Computed values

Calculations on a neutral Ge antisite on the N site in Sc2GeN in #166 (28-atom supercell) with GGA-PBEsol yield a density of states within about 0.4 eV of the Fermi level of 0.295 states/eV per atom.
Calculations on Na substituting for Nb in NbW2 in Fd-3m (1 in 8) with WC yield a density of states within about 0.4 eV of the Fermi level of 0.728 states/eV per atom.
With WC, we obtain for Pt7ZnCu intermetallic in #149 a density of states within about 0.4 eV of the Fermi level of 0.863 states/eV per atom.
Calculations on a substitutional Pt impurity at the Ag site in Pd5AgP (palladium silver phosphide) in #123 (substitution level 1/4) with rMS-RPBEl yield a density of states within about 0.4 eV of the Fermi level of 0.576 states/eV per atom.
With HSE, we obtain for Sb substituting for Al in A15 Nb3Al in Pm-3n (1 in 8) a density of states within about 0.4 eV of the Fermi level of 0.913 states/eV per atom.
Calculations on a neutral Sn vacancy (next to 6 Mg and 6 Sn) in MgSn2 in R32 (24-atom cell) with GGA-PBEsol (remark: doubtful) yield a density of states within about 0.4 eV of the Fermi level of 0.491 states/eV per atom.
With OFR2, we obtain for a substitutional Zn impurity at the Ag site in SrAg2Al3 intermetallic in #191 (substitution level 1/12) (remark: doubtful) a density of states within about 0.4 eV of the Fermi level of 0.267 states/eV per atom.
Calculations on a neutral vacancy on the Ta sublattice (next to 1 Cr, 9 Ta and 4 W) in Ta4WCr intermetallic in #123 (24-atom supercell) with GGA-PBEsol yield a density of states within about 0.4 eV of the Fermi level of 1.088 states/eV per atom, a spin polarisation near the Fermi level of -2.13 %, a net spin moment of the cell of 0.616 μB and a largest spin moment on one atom of 0.290 μB.
With GGA-PBEsol, we obtain for a substitutional Re impurity at the Pt site in Pt2Si3 (platinum silicide) in #194 (6.25% Re-doped) a density of states within about 0.4 eV of the Fermi level of 0.288 states/eV per atom.
With HISS, we obtain for ScPt2Sn intermetallic in #194 a density of states within about 0.4 eV of the Fermi level of 0.285 states/eV per atom.
Calculations on a neutral H interstitial in La6RuPt2Pd in R3 (30-atom cell) with r2SCAN+SOC yield a density of states within about 0.4 eV of the Fermi level of 0.769 states/eV per atom.
Calculations on Ta4TiTl3 intermetallic in #65 with r²SCAN yield a density of states within about 0.4 eV of the Fermi level of 0.642 states/eV per atom.